The reaction Zn(C2H5)2(g) → ZnC2H5* + C2H5* (dissociative adsorption; ZnC2H5 goes to the As atom and C2H5 to the Ga atom) at two top atoms that face each other across a trough (bare Ga and bare As) on unpassivated clean GaAs(110) surface (in-plane supercell area 1.35 nm²) was studied in r²SCAN+rVV10, where its Zn-As bond length of the newly formed bond in the product equals 2.39 angstrom and its C-Ga bond length of the newly formed bond in the product equals 2.02 angstrom.